DFT results

HSE06 on r2SCAN geometries predicts that an In atom (bonded to 5 O; 2.58 Å from the defect) at an O vacancy (charge +2; the missing O was bonded to 1 In, 1 Ga and 2 Zn; nearest metals Ga at 2.1 Å, Zn at 2.4 Å, In at 2.6 Å, Zn at 2.8 Å and In at 3.1 Å) in a-InGaZnO (In:Ga:Zn = 2:1:2) (remark: such values missed their lab check, which had only other elements; a learned potential made the glass; includes a lasting rearrangement of the glass) has a quadrupole coupling C_Q of ¹¹⁵In of 192 MHz.
LAK on r2SCAN geometries predicts that an In atom (bonded to 6 O; to 5 O without the defect; 3.28 Å from the defect) at interstitial H (charge -1; as a hydroxyl; nearest metals Ga at 2.5 Å, In at 2.5 Å, In at 2.9 Å, In at 2.9 Å and Ga at 2.9 Å) in a-In-Ga-O (cation ratio In:Ga = 2:1) (remark: such values missed their lab check, which had only other elements; a learned potential made the glass; metals trap two of the electrons, and in HSE06 such forms are almost never as stable as charge +1; includes a lasting rearrangement of the glass) has a quadrupole coupling C_Q of ¹¹⁵In of -332 MHz.
r2SCAN with semicore states gives an In atom (bonded to 6 O at 2.03 to 2.52 Å) in amorphous In-Ga oxide (In:Ga = 1:2) (defect-free, quenched sample 7) (remark: such values missed their lab check, which had only other elements; a learned potential made the glass) a quadrupole coupling C_Q of ¹¹⁵In of -319 MHz.
r²SCAN gives an In atom (bonded to 6 O; 3.99 Å from the defect) at an O vacancy (charge 0; the missing O was bonded to 1 In and 3 Zn; nearest metals Zn at 1.9 Å, In at 2.2 Å, Zn at 2.3 Å, Zn at 2.3 Å and In at 3.3 Å) in a-In-Zn-O (cation ratio In:Zn = 2:1) (remark: such values missed their lab check, which had only other elements; a learned potential made the glass; includes a lasting rearrangement of the glass) a quadrupole coupling C_Q of ¹¹⁵In of 215 MHz and a field-gradient asymmetry η of 0.68.